4H-SiC:Al (P63mc, [Al] = 3.0×10²¹ cm⁻³, 6.25% of Si sites), r2SCAN cell dimensions of the dopant-free crystal, periodic neutral dopants, h site 4-fold coordinated by C, local point group 3m, spin-orbit effects excluded
functional: LAK on r²SCAN geometries
remark: not checked against measurements; another form is close in energy, and other methods may prefer it
dopant scattering potential for holes (rms matrix element times cell volume, between states 1.18 Å⁻¹ apart and 0.60 eV from the band edge): 70 eV Å³